{"formula": "SnPtS4", "sg": "P2/m, no. 10", "case": "-2% (100) biaxial strain", "xc": "PBE+D3(BJ)", "longest center-to-vertex distance in the Sn coordination polyhedron [angstrom]": 2.558, "perpendicular strain ε_⊥ along the (100) normal [%]": 2.948}